| compound | method | remark | BE(Hf 4f7/2) relative to E_vac for interior atoms ~6 Å beneath the surface (single-line experimental calibration) [eV] |
|---|---|---|---|
| chlorinated monoclinic HfO2(-111), with 2.3 terminal Cl and 6.9 bridging Cl per nm² | HSE06 ΔSCF on r2SCAN+rVV10 geometries | its lab check passed, but had no case like this; its calibration, in a metal, may not carry over | 23.13 |